C (space group Fd-3m), Li on C's site, net spin 2 μB at charge +1 and 3 μB at charge 0; r²SCAN (remark: the spin is unsure); mass-weighted displacement ΔQ between the charge states (+1/0) 1.59 amu^½ Å; largest displacement of an atom between the charge states (+1/0) 0.54 Å
beta-gallium oxide, Ga-site Al (AlGa), charge 0, at a 6-fold site of Ga, Cs symmetry, atom: the defect's Al, with 6 O as neighbours; PBEsol at r²SCAN's lattice; single-atom (Einstein) wavenumber (stiffest axis, with all other atoms held) 430 cm-1
Hf₀.₂₅Zr₀.₇₅O₂:Mg (3.12 cat%) in the monoclinic P21/c phase with compensating V_O on 1.56% of sites, unstressed, disorder represented by a single Zr₂₄Hf₇MgO₆₃ quasirandom cell; PBEsol (remark: not checked against measurements); mean optical permittivity 5.14
amorphous In-Zn oxide (In:Zn = 2:1), Zn atom (bonded to 4 O; to 5 O without the defect; 2.46 Å from the defect) at interstitial H (charge -1; as H on metal; nearest metals In at 1.8 Å, Zn at 2.2 Å, Zn at 2.5 Å, In at 2.7 Å and In at 3.0 Å); LAK on r²SCAN geometries (remark: such values missed their lab check; a learned potential made the glass; usually not the lowest form at this charge; includes a lasting rearrangement of the glass); quadrupole coupling C_Q of ⁶⁷Zn 24.2 MHz
interstitial H in amorphous Sn-Zn-O with an Sn/Zn atomic ratio of 1/1, realization no. 3 of the 155-atom cell; r²SCAN (remark: a learned potential made the glass; the activation energy is too high, to judge by measurements on In-Ga-Zn oxides); long-range migration barrier from the deepest site (charge +1) 1.06 eV
GaN (space group P63mc), recoiling N atom, wurtzite structure, bonded to 4 Ga, 192-atom cell at 0 K, kicked about 3° off [11-20], 38° from pointing at a bonded neighbour, on a line that passes 0.2 Å from the N atom 3.2 Å ahead, one trajectory after a recoil of 15.7 eV; HSE06 on r²SCAN geometries (remark: not checked against measurements); potential energy over the perfect crystal's (at the trajectory's highest frame) 13.34 eV
one Ne atom on free-standing monolayer 1H-MoS2 with two S vacancies, one in each face and as close as they can be, at the transition state for passing through; RPBE-D3(0) on r²SCAN+rVV10 geometries (remark: bonds of the sheet break open); net spin moment 2 μB; size of the largest atomic moment that opposes the main one (in its PAW sphere) 0.94 μB; size of the largest atomic moment (in its PAW sphere) 1.38 μB
SiO₂/Si(001), O atom (bonded to 2 Si at 1.62 to 1.64 Å with an angle of 167°; 3.8 Å from the defect's centre; 1.1 Å into the amorphous SiO2 from the interface) at a Si dangling bond (backed by three Si, a model of the Pb1 centre) with added Br (charge 0; at the interface) in a stack; r²SCAN ΔSCF on HSE06 geometries (remark: atoms' shifts narrowly missed their lab check; one small model of the interface); core-level O 1s binding-energy shift (relative to the mean line inside the amorphous SiO2 without the defect) -0.70 eV
2H-WS₂ (space group P63/mmc) with Sb replacing 1% of the S atoms (3.7×10²⁰ cm⁻³), bulk layered material, ordered neutral dopants, lattice constants fixed at pristine r2SCAN+rVV10 values, SOC neglected; r²SCAN on r²SCAN+rVV10 geometries (remark: not checked against measurements); energy of the conduction valley at 0.25 of the way from K to H relative to the band edge (undoped host) 0.169 eV; change on doping in the energy of the conduction valley at 0.25 of the way from K to H relative to the band edge 0.017 eV
Ga-Zn-O in the amorphous phase (Ga:Zn at. ratio 1:2), O atom (bonded to 2 Ga and 2 Zn; to 1 Ga and 3 Zn without the defect; 3.55 Å from the defect) at an O vacancy (charge 0; the missing O was bonded to 2 Ga and 1 Zn; nearest metals Zn at 1.5 Å, Ga at 1.9 Å, Ga at 2.4 Å, Ga at 2.9 Å and Zn at 3.2 Å); r²SCAN (remark: such values missed their lab check; a learned potential made the glass; includes a lasting rearrangement of the glass); quadrupole coupling C_Q of ¹⁷O 2.70 MHz; field-gradient asymmetry η 0.24
β-ZrF4(-111), reaction Zr(HCOO)3* + F* + HCOOH(g) → Zr(HCOO)4* + HF(g) at a top Zr atom (originally bonded to 6 F), 1.80 nm² cell; r²SCAN+rVV10 (remark: not checked against measurements; a state may be metastable); reaction energy of the ligand's uptake 0.19 eV
monoclinic ZrO2 (space group P21/c), Sr on Zr's site next to Ti on Zr's site, in its lowest form at each charge; r²SCAN (remark: the pair may not be bound; not checked against measurements); transition level above valence band (-2/-3) 3.91 eV; pressure coefficient of the transition level's height above the valence band (-2/-3) 20 meV/GPa; pressure coefficient of the transition level's depth below the conduction band (-2/-3) -19 meV/GPa
Sc adatom on a free-standing 1T-PtS₂ monolayer with a nearest-neighbour S divacancy across the layer, one vacancy in the top and one in the bottom face; r²SCAN+rVV10 (remark: not checked against measurements; the empty opening is metastable; leaving the opening costs more; a lower state that displaces an atom of the sheet isn't counted); barrier to pass through the sheet from its deepest site 0.47 eV
reaction AlH3(N(CH3)3)* → AlH2(N(CH3)3)* + H* on Al/Rh-terminated RhAl(110) precovered with 15.8 Rh per nm², lateral cell area: 1.01 nm²; harmonic transition-state theory on r²SCAN+rVV10//rev-vdW-DF2 (remark: the same calculation in rev-vdW-DF2 missed its lab check on clean surfaces' barriers; may be too fast, as any rise to the separated fragments isn't counted); log10 of the reaction probability per collision from the gas (300 °C) 0.0
In-Ga-O in the amorphous phase (In:Ga at. ratio 3:1), In atom (bonded to 6 O; 3.92 Å from the defect) at interstitial H (charge -1; as a hydroxyl; nearest metals Ga at 2.3 Å, Ga at 2.4 Å, In at 2.8 Å, In at 3.0 Å and In at 3.1 Å); HSE06 on r²SCAN geometries (remark: such values missed their lab check, which had only other elements; a learned potential made the glass; it may ionize in a larger cell; metals trap two of the electrons, and in HSE06 such forms are almost never as stable as charge +1); quadrupole coupling C_Q of ¹¹⁵In -241 MHz
a rearranged form of hydroxylated tetragonal SrTiO3(001), SrO-ended, with OH that bridge two Sr and lattice OH, after adsorbing 0.8 HCl per nm², 1.21 nm² cell; HSE06//r²SCAN+rVV10 (remark: a rebuilt layer, which a real surface needn't reach); highest occupied level of the slab's upper half (relative to vacuum) -6.16 eV; lowest unoccupied level of the slab's upper half (relative to vacuum) -2.40 eV
amorphous In-Ga-Zn-O (In:Ga:Zn = 1:3:6), O atom (bonded to 1 In, 1 Ga and 1 Zn; 3.18 Å from the defect) at an O vacancy holding one H (charge -1; as H on metal; the missing O was bonded to 1 Ga and 3 Zn; nearest metals Zn at 1.5 Å, Ga at 1.7 Å, Zn at 2.0 Å, Zn at 2.3 Å and Ga at 3.4 Å); r²SCAN (remark: such values missed their lab check; a learned potential made the glass; metals trap two of the electrons, and in HSE06 such forms are almost never as stable as charge +1); quadrupole coupling C_Q of ¹⁷O 5.49 MHz; field-gradient asymmetry η 0.31
β-Si₃N₄(0001) surface with 6.0 NH₂/nm² and 6.0 NH/nm², reaction N-H* + Ta(NtBu)(NMe2)3 → N-Ta(NtBu)(NMe2)2* + HNMe2 (first ligand exchange), lateral cell size 1.50 nm²; HSE06-D3(BJ)//r²SCAN+rVV10; computed gap of the thin slab with its surface states (before the step) 4.14 eV; highest occupied level of the slab (before the step, relative to vacuum) -4.86 eV; lowest unoccupied level of the slab (before the step, relative to vacuum) -0.73 eV; computed gap of the thin slab with its surface states (at the transition state) 4.12 eV; computed gap of the thin slab with its surface states (after the step, with any gaseous product gone) 4.05 eV; highest occupied level of the slab (after the step, with any gaseous product gone, relative to vacuum) -4.87 eV
alpha-alumina, complex of Al-site Y and an O self-interstitial (Y_Al–Oᵢ), charge -1, spin 1/2, about C1 symmetry, nucleus: Al with 7 O at 1.85 to 2.13 Å, 2.0 Å from the atom with the most spin; HSE06 (remark: this charge is never the stable one); quadrupole coupling eQVzz/h of ²⁷Al 2.98 MHz; field-gradient asymmetry η 0.45; net spin on the atom (in its Voronoi cell) -0.007 electrons; net s spin on the atom (in its PAW sphere) -0.003 electrons; net p spin on the atom (in its PAW sphere) -0.003 electrons; net d spin on the atom (in its PAW sphere) -0.001 electrons
clean InAs(001)-β2(2×4), reaction Si2H6(g) → SiH3* + SiH3* (dissociative adsorption) at the two atoms of one dimer (bare As and bare As), the dimer is a top one, 2.96 nm² cell; transition-state theory on r²SCAN+rVV10 (remark: this method missed its lab check on barriers); log10 of the rate of crossing the barrier in s⁻¹ (from the gas at 1 Torr, per free site, 400 °C) -8.2; log10 of the rate of crossing the barrier in s⁻¹ (from the gas at 1 Torr, per free site, 550 °C) -6.2; log10 of the rate of crossing the barrier in s⁻¹ (from the gas at 1 Torr, per free site, 700 °C) -4.8; log10 of the rate constant of crossing the barrier in s⁻¹ (from the adsorbed state, 400 °C) -0.7; log10 of the rate constant of crossing the barrier in s⁻¹ (from the adsorbed state, 550 °C) 1.7; log10 of the rate constant of crossing the barrier in s⁻¹ (from the adsorbed state, 700 °C) 3.3
a shorted capacitor of polar (Pca21) HfO2 (001) between Ir(110) electrodes, 8 cation planes thick, fcc Ir strained to fit the film, abrupt single-domain model, polarization counted from cubic fluorite, polarized from bottom to top, with one O moved from the film's outermost layer into the electrode at the top interface, one per 79 Å², neutral cell; PBEsol on r²SCAN+rVV10 geometries (remark: the same calculation in r2SCAN+rVV10 missed its lab check; an electrode reconstructed; the defect may be spread over several sites); energy to move that O into the electrode 4.65 eV
gaseous InMe2(nBu), name: butyldimethylindium; G0W0@ωB97X-D3(BJ)//ωB97X-D3(BJ) (remark: not checked against measurements); binding energy of occupied level 2 (counted from the highest, with levels of like energy grouped) 9.2 eV; binding energy of occupied level 3 (counted from the highest, with levels of like energy grouped) 11.7 eV; binding energy of occupied level 4 (counted from the highest, with levels of like energy grouped) 12.2 eV; binding energy of occupied level 5 (counted from the highest, with levels of like energy grouped) 12.7 eV; binding energy of occupied level 6 (counted from the highest, with levels of like energy grouped) 13.5 eV; binding energy of occupied level 7 (counted from the highest, with levels of like energy grouped) 14.0 eV
titanium disilicide (space group #70), Ta randomly substituted for Ti, c = 2.9/100 per lattice site, or 9% relative to Ti sites only; PBEsol; shortest distance from Ta to the nearest Ta 3.17 Å; shortest distance from Ta to the nearest Ti 3.16 Å; shortest distance from Ta to the nearest Si 2.56 Å; shortest distance from Ti to the nearest Ti 3.17 Å; shortest distance from Ti to the nearest Si 2.51 Å; shortest distance from Si to the nearest Si 2.50 Å
an O vacancy with added N near the interface of monoclinic HfO2(001) on amorphous SiO2, 0.8 Å into the monoclinic HfO2 from interface 2; r²SCAN (remark: one site in one model; a metastable level in HSE06; the same calculation in HSE06 missed its lab check); transition level above valence band of monoclinic HfO2 (+1/0) 1.77 eV; transition level above valence band of monoclinic HfO2 (0/-1) 1.74 eV
an O vacancy with added H near the interface of amorphous HfO2 on amorphous Al2O3, 0.9 Å into the amorphous Al2O3 from interface 1; HSE06 (remark: one site in one model); net spin moment (charge state +1) 0.00 μB; length of the H atom's shortest bond, to Al (charge state +1) 1.689 Å; intrinsic atomic orbital (IAO) charge of the H atom (charge state +1) -0.29 e
In-Ga-O in the amorphous phase (In:Ga at. ratio 1:5), O atom (bonded to 2 In and 1 Ga; 3.09 Å from the defect) at interstitial H (charge -1; as a hydroxyl; nearest metals Ga at 2.5 Å, In at 2.7 Å, Ga at 2.7 Å, Ga at 2.9 Å and Ga at 2.9 Å); r²SCAN (remark: not checked against measurements; a learned potential made the glass; metals trap two of the electrons, and in HSE06 such forms are almost never as stable as charge +1; without the cell's charged background, about 0.2 eV higher per unit of positive charge; with the core hole its sign may differ); initial-state O 1s binding-energy shift (relative to its element's mean in the defect-free film) -0.49 eV; initial-state O 1s binding-energy shift (relative to the same atom without the defect) -0.23 eV
RC for gas-phase oxidative addition of HBr at Rh(Me-amd)(CO)₂ (→ RhH(Me-amd)Br(CO)₂), singlet; Me-amd: N,N'-dimethylacetamidinate; PW6B95-D3(BJ)//ωB97X-D3(BJ) (remark: not checked against measurements); enthalpy at 298 K relative to the separated reactants -32.0 kJ/mol
silicon dangling bond back-bonded to three oxygen atoms near the interface of SiO₂ with Si₀.₇₅Ge₀.₂₅(110) coherently strained to Si, 4.3 Å into the amorphous SiO2 from interface 2, total charge 0, reaction: Si-H + HCl → Si-Cl + H2; r²SCAN+rVV10 (remark: one path at one site in one model; the reactants have a lower arrangement; not checked against measurements); forward barrier 0.99 eV; reaction energy (final less initial state) -1.50 eV
amorphous InGaZnO₄ cooled from the melt at 3 K/ps, O atom (bonded to 1 In and 2 Ga; 3.91 Å from the defect) at interstitial H (charge -1; as a hydroxyl; nearest metals Ga at 2.4 Å, Zn at 2.4 Å, In at 2.5 Å, In at 2.8 Å and Ga at 3.3 Å); LAK on r²SCAN geometries (remark: such values missed their lab check; a learned potential made the glass; it may ionize in a larger cell; metals trap two of the electrons, and in HSE06 such forms are almost never as stable as charge +1; includes a lasting rearrangement of the glass; the sign means little, as η is near 1); quadrupole coupling C_Q of ¹⁷O -3.83 MHz
Ni(CH₂CHCH₂)₂* + H* → Ni(CH₂CHCH₂)* + CH₃CHCH₂* reaction on Ni/Si-terminated NiSi(111) predosed to 2.6 H per nm², lateral cell area: 1.16 nm²; rev-vdW-DF2 (remark: the layer rearranges into a higher form than its reference, and a lower one may exist); Ni-C distance in the transition state (breaking bond) 2.18 Å; C-H distance in the transition state (forming bond) 1.85 Å; magnitude of the transition state's imaginary frequency (rigid slab) 646 cm-1; net Bader charge on the adsorbate in the transition state -1.04 e; zero-point correction to the forward barrier -0.09 eV
aluminum phosphide (space group #216), under (111)[112̄] shear, all other stress components relaxed; PBEsol; true shear stress (at 1.4% shear strain) 0.50 GPa; true shear stress (at 3.5% shear strain) 1.21 GPa; true shear stress (at 7% shear strain) 2.25 GPa; true shear stress (at 10.5% shear strain) 3.13 GPa; true shear stress (at 14% shear strain) 3.86 GPa; true shear stress (at 17.5% shear strain) 4.44 GPa
amorphous In-Ga-Zn-O (In:Ga:Zn = 2:1:2), O atom (bonded to 3 In; 3.72 Å from the defect) at an O vacancy (charge +2; the missing O was bonded to 2 In and 1 Zn; nearest metals In at 1.7 Å, In at 2.4 Å, Zn at 2.8 Å, Ga at 3.1 Å and Zn at 3.5 Å); HSE06 on r²SCAN geometries (remark: such values missed their lab check; a learned potential made the glass); quadrupole coupling C_Q of ¹⁷O 3.11 MHz